DFT results

| Compound | Symmetry | Functional | Result |
|---|---|---|---|
| La3NSb | #194 | r2SCAN+rVV10 | net spin moment 0.11 μB/atom |
| Co3S8 | R-3 | r²SCAN | μ_0M 0.071 T; electron spin polarisation at ε_F 100 % |